Simulation summary

4H-silicon carbide, V<sub>C</sub>-F<sub>C</sub> complex, 4H polytype, charge 0, spin 1/2, on the quasi-cubic site of C and the quasi-cubic site of C, about C1 symmetry, nucleus: Si with 3 C at 1.83 to 1.86 Å, with the most spin by DFT-HSE06 => N↑ − N↓ in the atom's Voronoi cell 0.435 electrons, atomic s spin population ρ<sub>s</sub> (PAW sphere) 0.037 electrons, l = 1 component of the spin population in the atom's PAW sphere 0.185 electrons